Calculations on rhombohedral BSe [R3̄m, no. 166] (at 0.5 GPa) with PBEsol on HSE06 bands with spin–orbit coupling (remark: doubtful) yield a hole mobility μ_h at 300 K (averaged over directions) of 360.1 cm2/V·s and a c-axis hole mobility at 300 K of 623.9 cm2/V·s. Calculations on tetragonal TiSiC₂ [P4̄m2, no. 115] (at 1.5 GPa) with PBEsol on HSE06 bands with spin–orbit coupling yield a hole mobility μ_h at 300 K (averaged over directions) of 216.0 cm2/V·s, a hole drift mobility μ_p (⊥ c, T = 300 K) of 133.0 cm2/V·s and a c-axis hole mobility at 300 K of 382.0 cm2/V·s. Calculations on tetragonal PbTiO₃ [P4mm, no. 99] (sheared by +2.4% between the [100] and [001] axes) with PBEsol on HSE06 bands with spin–orbit coupling yield a hole mobility μ_h at 300 K (averaged over directions) of 60.52 cm2/V·s.